First-principles data

| Compound | Space group | Case | Theory | Remark | Result |
|---|---|---|---|---|---|
| layer of SiO₂ on top of Si₃N₄ | - | added Al atom (bonded to 3 N at 1.85 to 1.91 Å; 2.1 Å into the amorphous Si3N4 from the interface) at a Si dangling bond (backed by three N) with Al in place of the Si (charge -3; spin moment 1 μB; 2.1 Å into the amorphous Si3N4 from the interface) in a stack | r2SCAN ΔSCF on HSE06 geometries | atoms' shifts narrowly missed their lab check; one small model of the interface; the mean of any spin-split line; includes a move of the unpaired electrons, which photoemission may not show | Al 2p BE vs. amorphous Si₃N₄ VBM (calibrated to one measured line) 70.28 eV |
| the reaction MoO2I2* → MoO2I* + I* on Mo(110) precovered with 10.7 CO per nm² | - | 1.12 nm² cell | harmonic transition-state theory on r2SCAN+rVV10//rev-vdW-DF2 | the same calculation in rev-vdW-DF2 missed its lab check on clean surfaces' barriers; the barrier may be too high, as the path starts above the reactants' lowest state; the saddle has no imaginary mode on a rigid slab; the layer rearranges into a higher form than its reference, and a lower one may exist; may be too fast, as any rise to the separated fragments isn't counted | log10 of the reactive sticking probability at 300 °C, assuming no blocking by the layer -0.1 |
| fluorine-terminated rutile SnO₂(110) at 9.3 F nm⁻² | - | reaction Sn* + 4 F* + 2 CH3SH(g) → Sn vacancy + SnF2(SCH3)2(g) + 2 HF(g) at a top Sn atom (originally bonded to 5 O and 1 F), in-plane supercell area: 1.29 nm2 | RPBE//r2SCAN+rVV10 | r2SCAN+rVV10 missed its lab check on which materials etch; sensitive to the slab's thickness | overall reaction energy per removed atom 2.22 eV |
| gas-phase protolysis Ir(EtCp)(CO)2 + HCOOH → Ir(HCOO)(CO)2 + EtCpH | - | EtCpH: 1-ethylcyclopentadiene | ωB97M-V//ωB97X-D3(BJ) | this method missed its lab check on activation energies; part of the path wasn't followed, so the barrier may be higher | enthalpy of activation at 298 K (singlet pathway, from separated reactants) 98.2 kJ mol⁻¹ |
| hydrogen-passivated germanium (110) surface | - | reaction GeCl4(g) + H* → GeCl3* + HCl(g) (exchange with a surface group; the two bonds swap partners) at a surface Ge atom, 1.36 nm² simulation cell | transition-state theory on r2SCAN+rVV10 | not checked against measurements | log10 of the number of barrier crossings per second per free site from the gas at 1 Torr, 300 °C -13.5; log10 of the number of barrier crossings per second per free site from the gas at 1 Torr, 400 °C -11.0; log10 of the number of barrier crossings per second per free site from the gas at 1 Torr, 500 °C -9.1; log10 of the surface reaction rate constant in s⁻¹, starting from the adsorbed state, at 300 °C -4.7; log10 of the surface reaction rate constant in s⁻¹, starting from the adsorbed state, at 400 °C -1.9; log10 of the surface reaction rate constant in s⁻¹, starting from the adsorbed state, at 500 °C 0.1 |
| wurtzite Al0.67Sc0.33N with Y on 16.7% of the cation sites | - | (0001) film at +1% biaxial strain, one quasi-random Al24Sc16Y8N48 cell, uniform polarization reversal through the layered hexagonal structure | r2SCAN | not checked against measurements | polarization reversal barrier 143.6 meV per formula unit; reaction energy of polarization switching, E_final − E_initial, without dopant rearrangement -0.4 meV per formula unit |
| In_4 cluster on the clean RuO₂(110) surface | - | lowest total energy among the structures sampled, no cluster-surface reaction | r2SCAN+rVV10 | this method missed its lab check; the slab's magnetism may be an artefact | average adatom–adatom binding energy per atom of the cluster, isolated-adatom reference (positive = attractive) -0.17 eV; average binding energy per atom of the supported cluster, free-atom reference (positive = bound) 3.13 eV; energy cost of dividing into two surface-bound clusters with 2 and 2 atoms -0.15 eV |
| SiO₂(101) (α-cristobalite, 4.9 OCH₃ nm⁻²) | - | Si atom (in Cl3Si; bonded to 3 Cl, and to O of the surface) of reacted SiCl4 (split into Cl3Si (on O) and CH3Cl (with CH3 from the slab, with no bond to the surface)), coverage = 0.61/nm2 | r2SCAN ΔSCF on r2SCAN+rVV10 geometries | its lab check passed, but had no case like this; other products may be lower | EB(Si 2p3/2) (adsorbate-free surface E_vac = 0, calibrated to one experimental line) 108.60 eV; silicon 2p3/2 core-electron binding energy shift (ΔCEBE) from the same level in the substrate 1.00 eV; Si 2p3/2 initial-state shift vs. the substrate line 1.42 eV; final-state relaxation term in BE(Si 2p3/2) − BE(substrate Si 2p3/2) -0.42 eV |
| hexagonal La2O3 | P-3m1 | Mn on La's site, charge +1, spin 3/2, about Cs symmetry, nucleus: La with 7 O at 2.37 to 2.70 Å, 3.91 Å from the atom with the most spin, mean of 2 alike | HSE06 | hardly checked against measurements for such a metal; this charge is never the stable one; the isotropic part lacks core polarization | isotropic part of the ¹³⁹La hyperfine tensor 0.25 MHz; anisotropic ¹³⁹La hyperfine coupling constant b (A∥ = a + 2b) -0.20 MHz |
| bare β-Ga2O3(010) | - | reaction Ga* + 3 HCl(g) + 2 NMe3(g) → Ga vacancy holding 3 H + GaCl3(NMe3)2(g) at a top Ga atom (originally bonded to 3 O), 1.37 nm² cell | ωB97M-V//r2SCAN+rVV10 | not checked against measurements; the surface is metastable, as it has a lower form | overall reaction energy per removed atom -6.33 eV |
| Si dangling bond back-bonded to two Si and one O near the HfO₂/Si(001) interface | - | 0.6 Å into the Si from interface 2, the lower (001) face of Si against HfO2, total charge 0, reaction: Si• + HCl → Si-Cl + H | LC-ωPBE | one path at one site in one model; the released atom ends up bonded, not free; not checked against measurements | relative energy of the final state (zero: separated neutral dangling bond and HCl gas molecule) -0.01 eV |
| 4H-SiC | P63mc | P on C's site next to interstitial C, on the quasi-cubic site of C, net spin 1 μB at charge +2 and 0 μB at charge +1, in a metastable form at charge +1 | DD-r2SCAN | the pair isn't bound at some charges; such barriers missed their lab check, and real ones can be far lower | classical hole capture barrier at charge +1 from the configuration coordinate diagram 0.23 eV; Marcus barrier for valence-band hole capture by the +1 charge state 0.33 eV |
| In-Zn-O in the amorphous phase (In:Zn at. ratio 5:1) | - | O atom (bonded to 1 In and 2 Zn; 3.80 Å from the defect) at an O vacancy holding one H (charge -1; as H on metal; the missing O was bonded to 4 In; nearest metals In at 1.9 Å, In at 2.0 Å, In at 2.3 Å, In at 2.9 Å and Zn at 3.7 Å) | LAK on r2SCAN geometries | such values missed their lab check; a learned potential made the glass; it may ionize in a larger cell; metals trap two of the electrons, and in HSE06 such forms are almost never as stable as charge +1; the sign means little, as η is near 1 | ¹⁷O NMR quadrupolar coupling parameter C_Q -3.09 MHz |
| gaseous B(OiPr)3 | - | name: triisopropoxyborane | binary-encounter-Bethe (BEB) theory on G0W0 levels//ωB97X-D3(BJ) | this method missed its lab check | maximum total electron ionization cross section σ_max 32.9 Å² |
| amorphous In-Ga-Zn-O (In:Ga:Zn = 2:1:3) | - | O atom (neighbours Ga at 1.90 Å (which has 5 O), Zn at 1.91 Å (5 O), Zn at 1.92 Å (4 O)), pristine, quenched model 2, 1 eV broadening, energies calibrated against the measured ZnO peak | r2SCAN with half a core hole | such values missed their lab check; a learned potential made the glass | O K-edge absorption threshold (taken at a cross-section of 0.25 Mb) 531.72 eV; absorption-weighted mean photon energy ⟨E⟩ at the O K edge from 528 to 548 eV 539.21 eV; O K-edge NEXAFS peak position (1st of 2) 534.2 eV; absorption peak position E_peak at the O K edge (peak 2 of 2) 539.6 eV |
| amorphous In-Ga-Zn-O (In:Ga:Zn = 1:3:2) | - | O atom (of a hydroxyl; neighbours Ga at 1.91 Å (which has 5 O), Zn at 2.07 Å (5 O); H at 0.971 Å; 0.97 Å from the defect) at interstitial H (charge +1; as a hydroxyl; nearest metals Ga at 2.3 Å, Ga at 2.4 Å, Zn at 2.5 Å, Zn at 2.9 Å and Ga at 3.1 Å) | r2SCAN with a full core hole | such values missed their lab check; a learned potential made the glass; includes a lasting rearrangement of the glass | O K-edge onset energy relative to that of the same atom in the defect-free cell 1.53 eV; shift in the center of gravity of the O K-edge absorption relative to the same atom without the defect 1.02 eV |